First-principles data

amorphous SiO2 with 4.1 OH per nm², band of the bend of OH bonded to Si (mixed with the Si-O stretch of OH bonded to Si; motion of the slab's own bonds; the higher in wavenumber of 2 such; one mode per cell) at the reacting site before the step O-H* + SiH2I2 → O-SiH2I* + HI, 1.5 nm² cell / r²SCAN+rVV10 (remark: one small patch, and a learned potential made the glass; less sure, as it couples to atoms that were held) / share of the assigned vibration in the band 61 %